Calculated properties

We ran B2GP-PLYP-D3(BJ)//ωB97X-D3(BJ) on the gas-phase dissociation GaCl2(NHtBu) → GaCl(NHtBu) + Cl (remark: not checked against measurements) and found that its energy required to break the bond at T = 0 K is 4.31 eV.
When the gas-phase dissociation SiCpMe2 → SiMe2 + Cp is calculated with r²SCAN-D4//ωB97X-D3(BJ) (remark: not checked against measurements), the energy required to break the bond at T = 0 K is 2.17 eV.
When the gas-phase dissociation Hf(SiH3)Cl3 → Hf(SiH3)Cl2 + Cl is calculated with B2GP-PLYP-D3(BJ)//ωB97X-D3(BJ) (remark: not checked against measurements), the energy required to break the bond at T = 0 K is 5.46 eV.
When the gas-phase dissociation CFClI → CClI + F is calculated with r²SCAN-D4//ωB97X-D3(BJ) (remark: not checked against measurements), the energy required to break the bond at T = 0 K is 4.44 eV.
When the reaction MoCl2(NH2)(g) → MoCl2(g) + NH2(g) is calculated with PBE0-D3(BJ)//ωB97X-D3(BJ) (remark: not checked against measurements), the energy required to break the bond at T = 0 K is 3.60 eV.
We ran r²SCAN-D4//ωB97X-D3(BJ) on the removal of one chlorine atom from an isolated BHCl2 molecule to leave BHCl (remark: not checked against measurements) and found that its energy required to break the bond at T = 0 K is 5.10 eV.
When the removal of one bromine atom from an isolated SnBr2 molecule to leave SnBr is calculated with r²SCAN-D4//ωB97X-D3(BJ) (remark: not checked against measurements), the energy required to break the bond at T = 0 K is 3.42 eV.
When the reaction GeH2(AsH3)(g) → GeH2(g) + AsH3(g) is calculated with PBE0-D3(BJ)//ωB97X-D3(BJ) (remark: not checked against measurements), the energy required to break the bond at T = 0 K is 0.80 eV.
When the removal of one chlorine atom from an isolated GeClBr3 molecule to leave GeBr3 is calculated with PBE0-D3(BJ)//ωB97X-D3(BJ) (remark: not checked against measurements), the energy required to break the bond at T = 0 K is 3.57 eV.
We ran r²SCAN-D4//ωB97X-D3(BJ) on the gas-phase dissociation GeH2(iPr) → GeH2 + iPr (remark: not checked against measurements) and found that its energy required to break the bond at T = 0 K is 1.86 eV.
When the gas-phase dissociation Ti(OEt) → Ti + OEt is calculated with r²SCAN-D4//ωB97X-D3(BJ) (remark: not checked against measurements; a ground state's spin is unsure; a structure keeps a stray imaginary mode), the energy required to break the bond at T = 0 K is 4.51 eV.
When the gas-phase dissociation ZrCl(OEt) → Zr(OEt) + Cl is calculated with B2GP-PLYP-D3(BJ)//ωB97X-D3(BJ) (remark: not checked against measurements; a ground state's spin is unsure; spin-contaminated), the energy required to break the bond at T = 0 K is 5.19 eV.
When the gas-phase dissociation SiHMe2Cl → SiHMe2 + Cl is calculated with r²SCAN-D4//ωB97X-D3(BJ) (remark: not checked against measurements), the energy required to break the bond at T = 0 K is 4.83 eV.
When the gas-phase dissociation SeHMe → SeMe + H is calculated with CCSD(T)//ωB97X-D3(BJ) (remark: not checked against measurements), the energy required to break the bond at T = 0 K is 3.18 eV.
We ran ωB97M-V//ωB97X-D3(BJ) on the gas-phase dissociation TaCl(OEt) → Ta(OEt) + Cl (remark: not checked against measurements; a ground state's spin is unsure; spin-contaminated) and found that its energy required to break the bond at T = 0 K is 5.42 eV.
When the gas-phase dissociation BCl3(thf) → BCl2(thf) + Cl (thf: tetrahydrofuran) is calculated with B2GP-PLYP-D3(BJ)//ωB97X-D3(BJ) (remark: not checked against measurements), the energy required to break the bond at T = 0 K is 4.95 eV.
We ran ωB97M-V//ωB97X-D3(BJ) on the gas-phase dissociation ZnCl2(SMe2) → ZnCl(SMe2) + Cl (remark: not checked against measurements) and found that its energy required to break the bond at T = 0 K is 4.60 eV.
We ran ωB97M-V//ωB97X-D3(BJ) on the gas-phase dissociation Ta(NtBu)(NEt2)3 → Ta(NtBu)(NEt2)2 + NEt2 (remark: not checked against measurements) and found that its energy required to break the bond at T = 0 K is 3.98 eV.
We ran B2GP-PLYP-D3(BJ)//ωB97X-D3(BJ) on the gas-phase dissociation GeH2Me2 → GeH2Me + CH3 (remark: not checked against measurements) and found that its energy required to break the bond at T = 0 K is 3.33 eV.
When the gas-phase dissociation Co(CO)(NO)(NCMe) → Co(CO)(NCMe) + NO (NCMe: acetonitrile) is calculated with r²SCAN-D4//ωB97X-D3(BJ) (remark: not checked against measurements; the double hybrid and the other functionals disagree), the energy required to break the bond at T = 0 K is 2.18 eV.
We ran CCSD(T)//ωB97X-D3(BJ) on the removal of one hydrogen atom from an isolated MoH(CO)4 molecule to leave Mo(CO)4 (remark: not checked against measurements) and found that its energy required to break the bond at T = 0 K is 1.68 eV.
When the removal of one fluorine atom from an isolated MoF4(NH2) molecule to leave MoF3(NH2) is calculated with r²SCAN-D4//ωB97X-D3(BJ) (remark: not checked against measurements), the energy required to break the bond at T = 0 K is 4.91 eV.
We ran ωB97M-V//ωB97X-D3(BJ) on the gas-phase diatomic BiI dissociating to Bi + I (remark: not checked against measurements) and found that its energy required to break the bond at T = 0 K is 2.06 eV.
We ran B2GP-PLYP-D3(BJ)//ωB97X-D3(BJ) on the gas-phase dissociation Ta(OEt)4 → Ta(OEt)3 + OEt (remark: not checked against measurements; a structure keeps a stray imaginary mode) and found that its energy required to break the bond at T = 0 K is 3.83 eV.